Crystal; Case; Functional; Remark; Energy relative to the wurtzite phase [meV per formula unit]
h-BN-like Al0.75Sc0.25N with 4.17% Y substitution on the cation sublattice, layers constrained to be planar; stress-free, one quasi-random Al34Sc12Y2N48 cell; LDA; not checked against measurements; 83.3
layered hexagonal GaN alloyed with Mg and Zr (4.17% and 4.17% of the cation sublattice, respectively), flat layers imposed; stress-free, one quasi-random Ga44Mg2Zr2N48 cell; r2SCAN+rVV10; not checked against measurements; 414.6
h-BN-like Al0.83Sc0.17N with 16.7% Ga substitution on the cation sublattice, layers constrained to be planar; stress-free, one quasi-random Al32Sc8Ga8N48 cell; HSE06 on r2SCAN+rVV10 geometries; not checked against measurements; 203.2
zinc blende AlN with Zn on 33.3% of the cation sites and V on 16.7% of the cation sites; stress-free, one quasi-random Al24Zn16V8N48 cell; r2SCAN; not checked against measurements; 9.1
zinc blende GaN with Hf on 18.8% of the cation sites and compensating vacancies on 6.25% of the cation sites; stress-free, one quasi-random Ga36Hf9N48 cell; PBEsol; not checked against measurements; 44.6
rocksalt-structured Al0.75Sc0.25N with substitutional La at a cation fraction of 2.08%; stress-free, one quasi-random Al35Sc12LaN48 cell; PBEsol; the same calculation in r2SCAN+rVV10 missed its lab check; 130.7
sphalerite-type GaN with Y occupying 16.7% of the cation sublattice; stress-free, one quasi-random Ga40Y8N48 cell; LDA; not checked against measurements; 43.2
hexagonal AlN (layered, sheets fixed flat) with an average B cation-site occupancy of 25% and the dopants in successively filled adjacent layers perpendicular to c; stress-free, Al36B12N48 cell; r2SCAN+rVV10; not checked against measurements; 558.5
sphalerite-type Al0.83Sc0.17N with Y occupying 8.33% of the cation sublattice; stress-free, one quasi-random Al36Sc8Y4N48 cell; HSE06 on r2SCAN+rVV10 geometries; not checked against measurements; 94.5
h-BN-like GaN with 6.25% B substitution on the cation sublattice, layers constrained to be planar; stress-free, one quasi-random Ga45B3N48 cell; PBEsol; not checked against measurements; 437.8
layered hexagonal (held flat) GaN with Er on 25% of the cation sites; stress-free, one quasi-random Ga36Er12N48 cell; r2SCAN; not checked against measurements; 317.0
sphalerite-type AlN with Lu occupying 33.3% of the cation sublattice; stress-free, one quasi-random Al32Lu16N48 cell; r2SCAN+rVV10; not checked against measurements; 97.5
layered hexagonal AlN alloyed with Ca and Zr (8.33% and 8.33% of the cation sublattice, respectively), flat layers imposed; stress-free, one quasi-random Al40Ca4Zr4N48 cell; r2SCAN; not checked against measurements; 204.7
h-BN-like ZnO with 58.3% Mg substitution on the cation sublattice, layers constrained to be planar; stress-free, one quasi-random Mg28Zn20O48 cell; PBEsol; not checked against measurements; -0.5
sphalerite-type Al0.67Sc0.33N with B occupying 4.17% of the cation sublattice; stress-free, one quasi-random Al30Sc16B2N48 cell; PBEsol; not checked against measurements; 101.2
layered hexagonal AlN alloyed with Zn and Hf (16.7% and 16.7% of the cation sublattice, respectively), flat layers imposed; stress-free, one quasi-random Al32Zn8Hf8N48 cell; PBEsol; not checked against measurements; 130.5